Simulation summary

Compound; Symmetry; Case; Functional; Average C–Si bond length (3 bonds of the defect C, 64-site supercell, single k-point) [Å]; Average S–Si bond length (3 bonds of the defect S, 64-site supercell, single k-point) [Å]
diamond cubic Si; Fd-3m; C on Si's site next to S on Si's site, charge +1, C3v symmetry; PBEsol at r2SCAN's lattice; 1.891; 2.313